Computed values

Calculations on CdZnF₄ in Cmmm (-3% uniaxial strain along [100]) with DFT (LDA) yield a calculated smallest direct gap of 2.883 eV.
With CHGNet 0.3.0 (machine-learned potential), we obtain for ZrTi2N3 in C2/m (-1.2% biaxial strain in the (010) plane) a volume of 10.4 Å³ per atom.
With DFT-PBE, we obtain for a 2D sheet of WMoO₆ (remark: doubtful) an electron affinity of 7.29 eV.
Calculations on Fe₅Co₄Mn in P4/mmm with DFT-PBEsol yield a net magnetic moment of 2.14 μB per atom.